Compound	System	Functional	Remark	Energy difference per unit area (final minus initial) [meV/Å²]
ML HfS2 atop polar ML CuInP2Se6	√3×√3 on 1×1 coincidence cells with 30° rotation, polar layer strained, dipole flipped from away from HfS2 to toward it	rev-vdW-DF2	not checked against measurements; rough, as the gap is nearly or fully closed; sensitive to the choice of valence shells	-0.41